Calculated properties

HISS gives near-interfacial H_i defect in an a-La₂O₃/a-SiO₂ stack (depth of 3.5 Å in amorphous SiO₂ from interface 2, 1 O neighbor(s) in charge state +1, 1 Si neighbor(s) in charge state -1) (remark: one site in one model; not converged with the cell's size; its depth differs with its charge; the same calculation in HSE06 missed its lab check) a transition level above valence band of amorphous La2O3 (+1/-1) of 3.65 eV.